Calculated properties

As2FeRhSr [#22], ordered variant in I-4m2
functional: GGA-PBEsol
remark: doubtful: it relaxed to a cell whose proportions differ from the given one's by over 8%
density of electronic states g(E) within roughly 0.4 eV on either side of the Fermi level: 0.547 states/eV per atom